Calculated properties

crystal & space group & system & functional & remark & result \\
\hline
Ga0.633Ru0.367Sb & F-43m, cubic & random solid solution & r²SCAN+rVV10 & The cell didn't keep the structure that is given, since its atoms moved up to 2.6 Å from their sites and it was strained by 10%, so its values are those of a distorted form & mixing energy -38.8 meV per atom; interaction parameter of mixing Ω_mix -0.334 eV per shared site; D_calc 6.99 g/cm³; excess volume relative to Vegard's law -9.3 % \\
SrMg3SiN4 & I41/a & Sr vacancy, in the growth that favours it most & r²SCAN with HSE06 band edges & further charges may be stable & midgap formation energy 1.78 eV \\
BaCuSeTe2Y & Cmcm, orthorhombic & N replacing Se & r²SCAN+rVV10 with HSE06 band edges & - & (0/-) defect level above the top of the valence band 0.03 eV; (0/-) defect level below the bottom of the conduction band 1.24 eV \\
filled skutterudite CeFe4P12 & Im-3 & - & r²SCAN with HSE06 band edges & only lower bounds & p-type limit of EF − EV -0.11 eV; n-type pinning energy below the conduction band minimum 0.09 eV \\